formula; system; theory; remark; thermodynamic charge-state transition energy (0/-1) from the valence band top of GaAs [eV]
H_i near the HfO2/GaAs(001) interface with Ga termination; 0.1 Å into the GaAs from interface 2, the lower cation-terminated (001) face of GaAs against HfO2, bonded to 1 O at charge +1, bonded to 1 Ga + 1 Hf at charge -1; r2SCAN meta-GGA; "one site in one model; a metastable level in HSE06; the H stays a proton, with its electrons on the stack's own atoms; the same calculation in HSE06 missed its lab check"; 0.57